First-principles data

r2SCAN+rVV10 gives Ag2Te in P-3m1, No. 164 an average Bader charge of Ag of 0.13 e and an average Bader charge of Te of -0.27 e.

r2SCAN+U predicts that Ba2CuWO6 in C2 has an average Bader charge of Ba of 1.63 e, an average Bader charge of Cu of 1.20 e, an average Bader charge of W of 3.14 e and an average Bader charge of O of -1.27 e.

r²SCAN predicts that Ti2Nb3Sn2 in C2/m, No. 12 has an average Bader charge of Ti of 0.87 e, an average Bader charge of Nb of 0.10 e and an average Bader charge of Sn of -1.03 e.

r²SCAN gives Sc4GeCBi in Cmcm, No. 63 an average Bader charge of Sc of 1.55 e, an average Bader charge of Ge of -2.10 e, an average Bader charge of C of -2.29 e and an average Bader charge of Bi of -1.79 e.

r2SCAN+U predicts that CrAsO4 in Imma, No. 74 has an average Bader charge of Cr of 1.95 e, an average Bader charge of As of 2.84 e and an average Bader charge of O of -1.20 e.

r²SCAN gives quaternary Heusler MnCoNiSn in F-43m an average Bader charge of Mn of 0.61 e, an average Bader charge of Co of -0.28 e, an average Bader charge of Ni of -0.50 e and an average Bader charge of Sn of 0.16 e.

r²SCAN gives Mg3Ir in P63/mmc, No. 194 an average Bader charge of Mg of 1.49 e and an average Bader charge of Ir of -4.46 e.

r²SCAN gives CsTm(SeO3)Cl2 in P21/c, No. 14 an average Bader charge of Cs of 0.89 e, an average Bader charge of Tm of 2.25 e, an average Bader charge of Se of 2.10 e, an average Bader charge of Cl of -0.79 e and an average Bader charge of O of -1.21 e.

r²SCAN predicts that Co2GaAl in P4/mmm, No. 123 has an average Bader charge of Co of -1.10 e, an average Bader charge of Ga of 0.20 e and an average Bader charge of Al of 2.00 e.

r²SCAN predicts that Y3Pt2CuIn3 in P-62m, No. 189 has an average Bader charge of Y of 1.72 e, an average Bader charge of Pt of -1.89 e, an average Bader charge of Cu of -0.75 e and an average Bader charge of In of -0.21 e.

r²SCAN predicts that La3Ni7Zn2 in R-3m, No. 166 has an average Bader charge of La of 1.24 e, an average Bader charge of Ni of -0.51 e and an average Bader charge of Zn of -0.07 e.

r2SCAN+U predicts that Ca2ScCrO6 in P21/c, No. 14 has an average Bader charge of Ca of 1.60 e, an average Bader charge of Sc of 2.06 e, an average Bader charge of Cr of 2.23 e and an average Bader charge of O of -1.25 e.

r²SCAN predicts that Mg8PtSn2 in Immm, No. 71 has an average Bader charge of Mg of 1.45 e, an average Bader charge of Pt of -5.25 e and an average Bader charge of Sn of -3.16 e.

r2SCAN+U predicts that BaFe2Nb2(PO4)6 in R3, No. 146 has an average Bader charge of Ba of 1.70 e, an average Bader charge of Fe of 2.10 e, an average Bader charge of Nb of 3.01 e, an average Bader charge of P of 3.90 e and an average Bader charge of O of -1.47 e.

r²SCAN predicts that BaRhGa3 in Imma has an average Bader charge of Ba of 1.19 e, an average Bader charge of Rh of -1.06 e and an average Bader charge of Ga of -0.04 e.

r²SCAN predicts that K2WO2(P2O7) in C2/c has an average Bader charge of K of 0.90 e, an average Bader charge of W of 3.09 e, an average Bader charge of P of 3.87 e and an average Bader charge of O of -1.40 e.

r²SCAN predicts that Ga(SO4)F in C2/c, No. 15 has an average Bader charge of Ga of 2.20 e, an average Bader charge of S of 4.15 e, an average Bader charge of O of -1.40 e and an average Bader charge of F of -0.75 e.

r2SCAN+U gives Ca3LaMn2Ir2O12 in P1, No. 1 an average Bader charge of Ca of 1.61 e, an average Bader charge of La of 2.15 e, an average Bader charge of Mn of 1.81 e, an average Bader charge of Ir of 1.87 e and an average Bader charge of O of -1.19 e.

r²SCAN predicts that Ba2YHfO6 in Fm-3m, No. 225 has an average Bader charge of Ba of 1.59 e, an average Bader charge of Y of 2.20 e, an average Bader charge of Hf of 2.67 e and an average Bader charge of O of -1.34 e.

r2SCAN+rVV10 predicts that Tl2Mg(CO3)2 in R-3, No. 148 has an average Bader charge of Tl of 0.75 e, an average Bader charge of Mg of 1.79 e, an average Bader charge of C of 2.37 e and an average Bader charge of O of -1.34 e.

r²SCAN predicts that Sc6CoGa5 in Cmmm, No. 65 has an average Bader charge of Sc of 1.41 e, an average Bader charge of Co of -1.23 e and an average Bader charge of Ga of -1.44 e.

r²SCAN gives ScW2Fe9 in R-3m, No. 166 an average Bader charge of Sc of 1.61 e, an average Bader charge of W of 0.22 e and an average Bader charge of Fe of -0.23 e.

r²SCAN gives SrMg3Pt in P21/m, No. 11 an average Bader charge of Sr of 1.29 e, an average Bader charge of Mg of 0.65 e and an average Bader charge of Pt of -3.25 e.

r²SCAN gives Mg3RhAl3Ge2 in P-62m, No. 189 an average Bader charge of Mg of 1.61 e, an average Bader charge of Rh of -3.99 e, an average Bader charge of Al of 1.45 e and an average Bader charge of Ge of -2.59 e.